DFT results

Compound	System	Theory	Remark	Result
amorphous oxide with a metal composition of In:Ga:Zn = 1:1:4	Zn atom (neighbours O at 1.91, 1.91, 1.93 and 2.13 Å; nearest metal Zn at 2.71 Å), quenched sample no. 4, free of defects	HSE06 ΔSCF on r²SCAN geometries	not checked against measurements; a learned potential made the glass	ΔBE(Zn 2p) relative to the Zn mean in the defect-free film 0.04 eV
the Al vacancy on Al/Ni-terminated CsCl-type NiAl(211)	ideal cut	PBEsol	the same calculation in r2SCAN missed its lab check on pure metals' adatoms; a lower path may exist	hopping barrier across [011̄] 1.79 eV; ΔEf + ΔEm for diffusive transport perpendicular to [011̄], stoichiometric crystal at 300 °C 2.53 eV
a free-standing (101) film of 5 cation layers cut from tetragonal (P42/nmc) ZrO2	indexed on a 3.6 × 3.6 × 5.2 Å cell, with 4 × (O replaced by NH) on each face per 45 Å² cell	r²SCAN+rVV10	not checked against measurements	average Bader charge per cation in cation layer 1 from each surface, both sides averaged 2.56 e; average Bader charge per cation in cation layer 2 from each surface, both sides averaged 2.69 e; average Bader charge per cation in cation layer 3 from each surface, both sides averaged 2.69 e
non-crystalline Ga₂O₃	Ga atom (bonded to 5 O at 1.92 to 1.97 Å), quenched sample no. 4, free of defects	r²SCAN with semicore states	such values missed their lab check; a learned potential made the glass	⁷¹Ga C_Q 18.1 MHz